With PBE+D3(BJ), we obtain for P substituting for O (site 2 of 4) in RhPtO4 (P3m1) (1 in 16) a substitution energy of 1.70 eV. With PBE+D3(BJ), we obtain for the (100) surface of matlockite-type BaFI (P4/nmm) (4.6 Å film) (remark: doubtful: it includes the strain energy of another functional's geometry) a surface energy of 0.32 J/m². With optB86b-vdW, we obtain for ordered TlSe0.75S0.25 (Fmm2) (remark: doubtful: the gap is so narrow that the bands may be inverted) an electron effective mass m* of 0.22 m_0. Calculations on a Cl substitutional on Se (site 2 of 4) in ordered W0.75Mo0.25Se2 (Pmm2) (1 in 16) with optB88-vdW (remark: doubtful: the cell's symmetry or starting geometry may have kept it from a lower structure) yield a total spin magnetic moment of the cell of 0.001 Bohr magnetons and a maximum local spin moment of 0.000 Bohr magnetons. Calculations on Bi substituting for W (site 1 of 2) in a sheet of W2MoS6 (25% Bi) with DFT (LDA) yield a calculated energy of the lowest unoccupied state relative to the highest occupied state of 0.000 eV. With HSE06@PBE, we obtain for the (001) surface plane of ZnMg2O3 (Immm) (18.1 Å film) an ionisation energy of 5.80 eV. With DFT-PBEsol, we obtain for Al2In2PAs3 (Pmm2) a θD^el of 310.9 K. Calculations on a sheet of ordered Mo0.5W0.5S2 (Cm) (2 layers) with PBE+D3(BJ) (remark: doubtful) yield an ionisation energy of 5.27 eV. Calculations on SnGe2O6 (C2) with rSCAN (remark: doubtful: it includes the strain energy of another functional's geometry) yield an enthalpy of mixing ΔH_mix from the R32 end members GeO2 and SnO2 of -4.580 meV atom⁻¹. With DFT-PBE, we obtain for the (010) surface of Sb4SeTe5 (C2/m) (6.3 Å film) a ⟨dNN⟩ of 2.841 Å, a film thickness (nucleus to nucleus) of 4.340 Å and a shortest interatomic distance d_min of 2.721 Å. With MACE-MPA-0 (machine-learned potential), we obtain for a sheet of Hf3TeSe2S3 an enthalpy of mixing from the two-dimensional end members HfSeS and HfTeS of the same structure type of -1.811 meV atom⁻¹. Calculations on neutral antisite Ti on the W sublattice (site 1 of 2) in HfW2TiSi4 (Pmm2) (32-atom cell) with DFT (LDA) yield an average DOS within approximately ±0.4 eV of the Fermi level of 0.529 states/eV per atom. With DFT-PBE, we obtain for a neutral Cd vacancy in CdInAlO4 (Imma) (28-atom cell) a total spin magnetic moment of the cell of 1.999 Bohr magnetons and a maximum local spin moment of 0.425 Bohr magnetons. Calculations on a neutral Nb vacancy (site 1 of 2) in VNb2N3 (Pmn21) (24-atom cell, from the pure elements) with SevenNet-0+D3(BJ) (machine-learned potential) yield a formation energy of 3.29 eV. Calculations on a neutral O interstitial in LuTiSi (P4/nmm) (24-atom cell, from the pure elements) with r2SCAN+D3(BJ) (remark: doubtful: it includes the strain energy of another functional's geometry) yield a formation energy of -4.97 eV. With DFT-PBE, we obtain for the (100) surface plane of ordered Hf0.8Ti0.2C (C2/m) (18.6 Å film) an average DOS within approximately ±0.2 eV of the Fermi level of 0.289 states/eV per atom. Calculations on the (111) surface plane of vacancy-ordered double perovskite TiCs2Cl6 (17.6 Å film) with PET-MAD-S 1.6 (machine-learned potential) yield a surface energy of 0.08 J/m². With DFT (LDA), we obtain for Sn substituting for Ga in Ag2InGaTe4 (I-4) (1 in 4) a lattice parameter a of 6.353 Å, a c of 12.35 Å, an average distance from the dopant site to its 4 nearest neighbors of 2.863 Å and an atomic volume change ΔΩ/Ω0 of 2.168 %. Calculations on a sheet of HfSn2Se6 (C2/m) (1 layer) with DFT-PBEsol yield an ionisation energy of 5.98 eV. With PBEsol0, we obtain for ceria (CeO2) a calculated widest gap in the density of states around EF of 4.201 eV and a calculated energy of the lowest unoccupied state relative to the highest occupied state of 4.201 eV. In experiments on it, the band gap is 3.19 eV. With DFT-PBE, we obtain for EuGe2-type CaSi2 (P-3m1) an average DOS within approximately ±0.4 eV of the Fermi level of 0.188 states/eV per atom. With DFT-r2SCAN, we obtain for Co9RhIr2 (P-62m) a magnetization M of 1.53 μB/atom. With DFT-r2SCAN, we obtain for Ga2InSc2N5 (R3m) a lattice parameter a of 3.154 Å and a c of 37.91 Å. With DFT-r2SCAN, we obtain for Ta substituting for Ti in TiRuO4 (Cmmm) (1 in 4) an average DOS within approximately ±0.4 eV of the Fermi level of 0.347 states/eV per atom, a spin polarisation near the Fermi level of -79.04 %, a total spin magnetic moment of the cell of 6.975 Bohr magnetons and a maximum local spin moment of 1.052 Bohr magnetons.